First-principles data

| Crystal | Symmetry | Case | Functional | Result |
|---|---|---|---|---|
| ordered PdSe₀.₅S₁.₅ | P2₁ | neutral sulfur vacancy (site 1 of 3), 24-atom cell | PBEsol | mean density of states in a window of roughly ±0.4 eV centred on E_F 0.252 states/eV per atom |
| Zn₅Ir₆Ge | Cmmm | neutral zinc vacancy (site 3 of 3), 36-atom cell | PBEsol | mean density of states in a window of roughly ±0.4 eV centred on E_F 0.662 states/eV per atom |
| Zr2Pd2Ag2InAl | P-4m2 | Cd substituting for In, 1 in 4 | PBEsol | mean density of states in a window of roughly ±0.4 eV centred on E_F 0.461 states/eV per atom |
| GaFe₁₄Ge | Cmmm | - | r²SCAN+rVV10 | mean density of states in a window of roughly ±0.4 eV centred on E_F 0.594 states/eV per atom; spin polarisation in the vicinity of the Fermi level -40.85 %; max. atomic spin moment m_s 2.832 μ_B |
| Ag₂Pd₄La | I4/mmm | neutral silver vacancy, 28-atom cell | SOGGA | mean density of states in a window of roughly ±0.4 eV centred on E_F 0.455 states/eV per atom |
| Ca3Cu | P4/mmm | Zr substituting for Ca (12-fold site), 1 in 24 | r2SCAN | mean density of states in a window of roughly ±0.4 eV centred on E_F 0.959 states/eV per atom |
| NiTa₃ | Pm3̄n | iron at the nickel position, 1 in 8 | LDA | mean density of states in a window of roughly ±0.4 eV centred on E_F 0.935 states/eV per atom |
| AlTi₂C MAX phase | P6₃/mmc | scandium at the titanium position, 6.25% Sc | PBEsol | mean density of states in a window of roughly ±0.4 eV centred on E_F 0.427 states/eV per atom |
| Ti | P6/mmm | - | HSE03 | mean density of states in a window of roughly ±0.4 eV centred on E_F 0.755 states/eV per atom |
| AuGa2 | I4/mmm | under -1% of biaxial strain in the (001) plane | rev-vdW-DF2 | mean density of states in a window of roughly ±0.4 eV centred on E_F 0.291 states/eV per atom |
| HgIr₂O₆ | P3̄1m | - | SCAN | mean density of states in a window of roughly ±0.4 eV centred on E_F 0.623 states/eV per atom; spin polarisation in the vicinity of the Fermi level -1.60 %; max. atomic spin moment m_s 0.402 μ_B |
| La2Ni2GeAs | P-6m2 | neutral Ge-on-As antisite, 24-atom cell | HSE06 | mean density of states in a window of roughly ±0.4 eV centred on E_F 0.481 states/eV per atom |
| NbZr₃O | R3̄m | - | HSE06 | mean density of states in a window of roughly ±0.4 eV centred on E_F 0.527 states/eV per atom |
| Al₇AgCa₂ | P4mm | neutral calcium-on-aluminum antisite defect (site 1 of 5), 40-atom cell | r2SCAN | mean density of states in a window of roughly ±0.4 eV centred on E_F 0.279 states/eV per atom |
| PtCuSrGe₂ | I4̄m2 | - | BEEF-vdW | mean density of states in a window of roughly ±0.4 eV centred on E_F 0.474 states/eV per atom |
| Sc3AlO | Pm-3m | neutral Al-on-Sc antisite, 40-atom cell | HSE06 | mean density of states in a window of roughly ±0.4 eV centred on E_F 0.542 states/eV per atom |